ZrSSe (Se/Zr/S, bottom to top) atop monolayer HfSe₂, AbC BaC stacking (stacking order: bottom → top, anions: uppercase, in-plane lattices: strained to match) was studied in optB86b-vdW (remark: not checked against measurements; sensitive to the choice of valence shells), where its energy relative to AbC AcB stacking equals -0.14 meV per unit cell and its interlayer spacing between the facing atomic planes equals 3.095 Å.
a bilayer of SnSSe (Se-Sn-S from the bottom) on ZrSe2 in AbC CbA stacking (sites lettered from the bottom, anions in capitals, strained to a common lattice) was studied in LDA (remark: not checked against measurements; rough, as the gap is nearly or fully closed), where its energy relative to AbC AcB stacking equals 85.79 meV per unit cell, its interlayer spacing between the facing atomic planes equals 3.504 Å and its electrostatic potential step (vacuum above minus below) equals -164.2 mV.